At the r2SCAN+rVV10 level, the 119Sn Mössbauer spectrum of In2SnSe (space group I-42d) shows a Sn isomer shift relative to CaSnO3 or SnO2 of 1.95 mm/s, a QS(Sn) of 0.07 mm/s, a tin electric field gradient (Vzz) of -0.80 ×10²¹ V/m² and a (Vxx − Vyy)/Vzz at the Sn site of 0.00.